[PET-OMAD-S (machine-learned potential)] Cd3 Hg2 Se5 (Imm2): modulus of rigidity (Hill average) = 14.39 GPa, Young's modulus E in the Hill approximation = 39.45 GPa, Poisson's ratio (Hill) = 0.371, longitudinal sound velocity vl (polycrystalline) = 3.251 km/s, isotropic aggregate VS = 1.474 km/s, θD^el = 162.1 K
[HSE12s] Mg3BN3 (P4/mmm), +2% biaxial strain in the (001) plane, other dimensions held: E_onset (α = 10 μm⁻¹) = 4.737 eV, reflectance R at λ = 589 nm = 11.81 %, RI at 589 nm = 2.047, extinction coefficient κ (λ = 589 nm) = 0.032, RI at 193 nm = 2.279, extinction coefficient κ (λ = 193 nm) = 0.445